DFT results

r2SCAN meta-GGA run on V₃B₄ (space group No. 71) finished: ρ(300 K) for 8 nm × 8 nm wire (r2SCAN, SOC-corrected where applicable) = 18.4 μΩ·cm, electron transport relaxation time τtr at 300 K (Drude model, r2SCAN, incl. any SOC correction) = 19.4 fs, r2SCAN Ziman electron-phonon resistivity at 77 K, SOC-corrected where applicable = 0.37 μΩ·cm, plasma frequency (r2SCAN, with any SOC correction) = 4.97 eV, temperature coefficient of the phonon-limited resistivity at 300 K (r2SCAN, with any spin-orbit correction) = 0.493 % per K, ratio of the largest to the smallest principal resistivity = 1.31
r2SCAN meta-GGA run on SmPdIn (space group P-62m) finished: ρ(300 K) for 8 nm × 8 nm wire (r2SCAN, SOC-corrected where applicable) = 48.4 μΩ·cm, electron transport relaxation time τtr at 300 K (Drude model, r2SCAN, incl. any SOC correction) = 5.7 fs, Ziman resistivity ρe-ph at T = 77 K = 14.22 μΩ·cm, plasma frequency (r2SCAN, with any SOC correction) = 3.53 eV, temperature coefficient of the phonon-limited resistivity at 300 K (r2SCAN, with any spin-orbit correction) = 0.344 % per K, ratio of worst-direction to best-direction resistivity in r2SCAN, after any SOC correction = 2.36
r2SCAN meta-GGA run on Nb3B2 (space group P4/mbm) finished: ρ(300 K) for 8 nm × 8 nm wire (r2SCAN, SOC-corrected where applicable) = 18.8 μΩ·cm, Drude scattering time τ at 300 K = 24.5 fs, r2SCAN Ziman electron-phonon resistivity at 77 K, SOC-corrected where applicable = 0.63 μΩ·cm, intraband plasma energy at the r2SCAN level = 4.72 eV, temperature coefficient of the phonon-limited resistivity at 300 K (r2SCAN, with any spin-orbit correction) = 0.434 % per K, ratio of worst-direction to best-direction resistivity in r2SCAN, after any SOC correction = 1.70
r2SCAN meta-GGA run on NiRhBe2 (space group Fm-3m) finished: ρ(300 K) for 8 nm × 8 nm wire (r2SCAN, SOC-corrected where applicable) = 15.8 μΩ·cm, Drude scattering time τ at 300 K = 29.1 fs, r2SCAN Ziman electron-phonon resistivity at 77 K, SOC-corrected where applicable = 0.38 μΩ·cm, intraband plasma energy at the r2SCAN level = 6.65 eV, temperature coefficient of the phonon-limited resistivity at 300 K (r2SCAN, with any spin-orbit correction) = 0.424 % per K, ratio of worst-direction to best-direction resistivity in r2SCAN, after any SOC correction = 1.00
r2SCAN meta-GGA run on LaPd₅ (space group No. 191), spin-orbit: if heavy finished: ρ(300 K) for 8 nm × 8 nm wire (r2SCAN, SOC-corrected where applicable) = 50.4 μΩ·cm
r2SCAN meta-GGA run on Tm₂CdIn₅ (space group No. 123), spin-orbit: if heavy finished: ρ(300 K) for 8 nm × 8 nm wire (r2SCAN, SOC-corrected where applicable) = 29.3 μΩ·cm
r2SCAN meta-GGA run on Ti₂MoIn (space group No. 123) finished: ρ(300 K) for 8 nm × 8 nm wire (r2SCAN, SOC-corrected where applicable) = 50.8 μΩ·cm, electron transport relaxation time τtr at 300 K (Drude model, r2SCAN, incl. any SOC correction) = 10.0 fs, Ziman resistivity ρe-ph at T = 77 K = 4.72 μΩ·cm, plasma frequency (r2SCAN, with any SOC correction) = 3.72 eV, temperature coefficient of the phonon-limited resistivity at 300 K (r2SCAN, with any spin-orbit correction) = 0.372 % per K, ratio of worst-direction to best-direction resistivity in r2SCAN, after any SOC correction = 1.16
r2SCAN meta-GGA run on Ba₂Nb₅O₉ (space group No. 123) finished: ρ(300 K) for 8 nm × 8 nm wire (r2SCAN, SOC-corrected where applicable) = 39.4 μΩ·cm, electron transport relaxation time τtr at 300 K (Drude model, r2SCAN, incl. any SOC correction) = 21.7 fs, r2SCAN Ziman electron-phonon resistivity at 77 K, SOC-corrected where applicable = 1.65 μΩ·cm, plasma frequency (r2SCAN, with any SOC correction) = 3.08 eV, phonon-limited TCR at 300 K = 0.451 % per K, ratio of worst-direction to best-direction resistivity in r2SCAN, after any SOC correction = 6.37